Crystal  Space group  Case  Functional  Remark  Result
interstitial O near the interface of SiO2 on 4H-SiC(11-20)  -  7.4 Å into the 4H-SiC from interface 2, bonded to 1 C + 2 Si at charge +2, bonded to 4 Si at charge -2, Fermi level at the VBM of 4H-SiC, against O2 molecules  DFT (r2SCAN)  one site in one model; not checked against measurements  E_f (q = +1) 0.99 eV; E_f (q = 0) 0.96 eV; E_f (q = -1) 3.98 eV
niobium nitride NbN  No. 187  fluorine interstitial migration, in the slowest direction, within the (001) plane  r2SCAN+rVV10 + harmonic transition-state theory on rescaled r2SCAN geometries and vibrations  not checked against measurements  log10 diffusivity (m²/s, T = 100 °C) -65.3; log10 diffusivity (m²/s, T = 400 °C) -38.7; log10 diffusivity (m²/s, T = 800 °C) -26.4; diffusion Ea (local Arrhenius slope, 400 °C) 4.41 eV; base-10 logarithm of the Arrhenius prefactor for diffusion in m²/s at 400 °C -5.7
hydroxylated (001) surface of monoclinic HfO2 with 7.6 bridging OH groups per nm²  -  Si atom (bonded to 4 Cl, and to O of the surface) of intact adsorbed SiCl4, coverage 0.95 per nm²  r2SCAN ΔSCF on r2SCAN+rVV10 geometries  not checked against measurements  Si 2p3/2 binding energy shift relative to Si bonded to 4 Cl in gas-phase SiCl4 -1.59 eV; Si 2p3/2 BE shift, initial-state part (reference: Si bonded to 4 Cl in gas-phase SiCl4) -0.31 eV; core-hole screening part of the Si 2p3/2 CLS relative to Si coordinated to 4 Cl in an isolated SiCl4 molecule -1.28 eV
Nb at the coincidence interface of Cu(111) with Ru(0001)  -  one solute atom per 0.72 nm², matched at 13:12 surface cells, rotated by 16.1°, Ru strained by -2.7% and -2.7%  DFT (r2SCAN)  not checked against measurements; an idealized interface, with no sites tried inside the Ru; the conductor would break within itself first  free-surface segregation energy E_seg (substitutional site in bulk Cu → Ru fracture surface, negative if bound) -1.00 eV
oxygen loss from adsorbed HCOOH (HCOOH* → CHOH* + O*) on the Ir(211) slab carrying 1.6 preadsorbed C5H4Me groups per nm²  -  1.82 nm² cell  harmonic transition-state theory on optB88-vdW//rev-vdW-DF2  the same calculation in rev-vdW-DF2 missed its lab check on clean surfaces' barriers  log10(kf/s⁻¹) at 200 °C 6.7; log10(kf/s⁻¹) at 300 °C 7.7; log10(kf/s⁻¹) at 400 °C 8.4; common logarithm of the rate constant of the back reaction in s⁻¹ per site, at 300 °C and unit coverages 2.3
adsorbate-free β-phase Ga2O3(010)  -  ordered monolayer of the phosphonic acid C6H7O3P (R-PO(OH)2 → RPO3H* + H*, R = phenyl, H* on a surface anion), 2.91 molecules per nm², 2 per cell  BEEF-vdW on rev-vdW-DF2 geometries  this kind of calculation missed its lab check; such changes were mostly too negative; protons moved, so the layer isn't quite the equation's product; includes a rearrangement of the surface  surface-dipole contribution to the work function change on coating (vacuum-level step, no band bending) -1.03 eV
(0001) surface of β-Si3N4 covered by 6.0 NH2 and 6.0 NH per nm²  -  reaction N-H* + Ni(iPr-amd)2 → N-Ni(iPr-amd)* + HiPr-amd (first ligand exchange; iPr-amd = N,N'-diisopropylacetamidinato), 1.50 nm² cell  rev-vdW-DF2//r2SCAN+rVV10  r2SCAN+rVV10 missed its lab check on barriers; a higher saddle may lie on the way; a spin crossing wasn't calculated; its electronic state is in doubt; the path ends above the lowest product, and the step's own rise may be far lower  max(Ej − Ei) over all states i and later states j of the reaction path, including the desorbed state 2.09 eV
amorphous indium gallium zinc oxide with an atomic ratio of In:Ga:Zn = 1:3:6  -  Ga atom (neighbours O at 1.83, 1.85, 1.87 and 1.97 Å; nearest metal In at 3.00 Å; 5.9 Å from the defect) at an O vacancy holding one H (charge 0; as H on metal; the missing O was bonded to 4 Zn; nearest metals Zn at 1.8 Å, Zn at 2.2 Å, Zn at 2.8 Å, Zn at 2.9 Å and In at 3.4 Å)  HSE06 on r2SCAN geometries  a learned potential made the glass; it may ionize in a larger cell; this form is never the stable one in HSE06  s-orbital spin population in the atom's PAW sphere 0.003 electrons; atomic p spin population (PAW sphere) 0.003 electrons; d-orbital spin population in the atom's PAW sphere 0.001 electrons